First-principles data

With CCSD(T)//ωB97X-D3(BJ), we obtain for the gas-phase dissociative electron attachment e⁻ + AuF → Au + F⁻ (remark: not checked against measurements) a reaction threshold energy from thermochemistry at 0 K of -0.35 eV.
Calculations on bis(acetylacetonato)dicarbonylruthenium adsorbed on a full inhibitor layer of (dimethylamino)trimethylsilane (bound by SiMe3(NMe2) → SiC5H14N* + ½ H2; 1.9 per nm²), less one molecule per cell, on bare Ru(0001) surface (simulation cell cross-section 1.57 nm²) with transition-state theory on optB88-vdW//r²SCAN+rVV10 (remark: not checked against measurements; with estimated vibrations) yield an Arrhenius desorption activation energy of the intact molecule at 250 °C of 2.42 eV, a log10 of the molecular desorption rate constant in s⁻¹ at 150 °C of -8.4, a log10 of the molecular desorption rate constant in s⁻¹ at 250 °C of -2.9 and a log10 of the molecular desorption rate constant in s⁻¹ at 350 °C of 0.8.